First-principles data

H-covered Si(001)-2×1, strained by +3.0% in its plane, neutral S atom on Si's site, 2.51 nm² cell by HSE06-D3(BJ)//r2SCAN+rVV10 (remark: r2SCAN+rVV10 missed its lab check; its electronic state is in doubt; may include the trapping of the dopant's carrier) -> segregation energy from the ninth to the top atomic layer, negative if favourable 0.14 eV, ΔE(9→3) under a dimer row, negative when favorable -0.46 eV, segregation energy from layer 9 to layer 4 (beneath a dimer row), negative if favorable -0.19 eV, segregation energy from the 9th atomic layer to the surface layer, with the displaced H of that site given off as ½ H2, negative if favorable -1.32 eV